DFT results

Y2PTe (R-3m, No. 166), neutral Te-site vacancy, 28 atoms/cell
functional: PBEsol
density of states within about 0.4 eV of the Fermi level: 0.408 states/eV per atom

V8Co3Pd9 (Cm, No. 8)
functional: PBEsol
remark: doubtful
density of states within about 0.4 eV of the Fermi level: 1.185 states/eV per atom
spin polarisation near the Fermi level: -2.60 %
largest spin moment on one atom: 0.881 μB
energy of mixing from V2Co3 and V2Pd3 in the Cmcm structure: 38.42 meV/atom

Rh5PdSe8 (F222, No. 22), I substitutional on Se (next to 1 Pd and 3 Rh), 1 out of 16
functional: r²SCAN
density of states within about 0.4 eV of the Fermi level: 0.523 states/eV per atom

TiIrZn2 (F-43m, No. 216), Ta substitutional on Ti, 1 out of 8
functional: PBEsol
density of states within about 0.4 eV of the Fermi level: 0.628 states/eV per atom

Ag3Cu3Sn2 (P4mm)
functional: PBEsol
density of states within about 0.4 eV of the Fermi level: 0.283 states/eV per atom

HfNbNiGe2 (C2/m)
functional: PBEsol
density of states within about 0.4 eV of the Fermi level: 0.501 states/eV per atom

SrPdZnGe2 (I-4m2, No. 119), neutral Sr self-interstitial, 25 atoms/cell
functional: PBEsol
density of states within about 0.4 eV of the Fermi level: 0.300 states/eV per atom

Sc5BiTe4 (Immm, No. 71)
functional: r2SCAN-L
density of states within about 0.4 eV of the Fermi level: 0.791 states/eV per atom

PtPd4Ni4 (I4/mmm, No. 139), Fe substitutional on Ni, 1 out of 12
functional: r²SCAN
density of states within about 0.4 eV of the Fermi level: 0.946 states/eV per atom
spin polarisation near the Fermi level: -69.35 %
net spin moment of the cell: 18.55 μB
largest spin moment on one atom: 3.466 μB

Ba5In2Sn (Fmmm, No. 69), Si substitutional on Sn, 1 out of 4
functional: PBEsol
density of states within about 0.4 eV of the Fermi level: 1.057 states/eV per atom

Ca5SbP2 (I4/mcm, No. 140), neutral Ca self-interstitial, 32 atoms/cell
functional: LDA
density of states within about 0.4 eV of the Fermi level: 0.274 states/eV per atom

La3Al2I2 (P-1, No. 2), neutral Al antisite on the I site (next to 1 I and 4 La), 28 atoms/cell
functional: r²SCAN
density of states within about 0.4 eV of the Fermi level: 0.597 states/eV per atom

Re3As7 (Im-3m, No. 229), Sb substitutional on As (next to 1 As and 3 Re), 1 out of 28
functional: LDA
density of states within about 0.4 eV of the Fermi level: 0.464 states/eV per atom

NbPd2 (Immm, No. 71)
functional: r²SCAN
density of states within about 0.4 eV of the Fermi level: 0.609 states/eV per atom

PtPd6Au (P4/mmm)
functional: HSE06
density of states within about 0.4 eV of the Fermi level: 1.110 states/eV per atom

Cr6AlP (Pm-3, No. 200), Bi substitutional on P, 1 out of 4
functional: HSE06
density of states within about 0.4 eV of the Fermi level: 0.492 states/eV per atom

Hf3Ge2 (P4/mbm, No. 127)
functional: AM05
density of states within about 0.4 eV of the Fermi level: 0.668 states/eV per atom

Hf2WPt (Cmmm, No. 65)
functional: HSEsol
density of states within about 0.4 eV of the Fermi level: 0.503 states/eV per atom

hexagonal YSi2, Sc substitutional on Y, 1 out of 8
functional: SCAN
density of states within about 0.4 eV of the Fermi level: 0.513 states/eV per atom

PdNi2Si3 (P4mm), Al substituting for Si (site 1 of 6), 1 in 24
functional: HSE06
density of states within about 0.4 eV of the Fermi level: 0.204 states/eV per atom

Sc3Ru3Ge2Si (P-62m, No. 189), neutral Ru-site vacancy, 27 atoms/cell
functional: rev-vdW-DF2
density of states within about 0.4 eV of the Fermi level: 0.421 states/eV per atom

Ni3Co (P63/mmc)
functional: r2SCAN+rVV10
density of states within about 0.4 eV of the Fermi level: 1.207 states/eV per atom
spin polarisation near the Fermi level: -77.53 %
largest spin moment on one atom: 2.045 μB
experimental value: Ni3Co (Fm-3m): ordered moment = 1.9 μB (for Co, neutron diffraction)

Ta8W (I4/mmm, No. 139), neutral Ta-site vacancy (14-fold site), 27 atoms/cell
functional: PBEsol
density of states within about 0.4 eV of the Fermi level: 1.196 states/eV per atom

Y5Ge3 (P63/mcm), Zr substituting for Y (8-fold site), 1 in 20
functional: HSE06
density of states within about 0.4 eV of the Fermi level: 0.447 states/eV per atom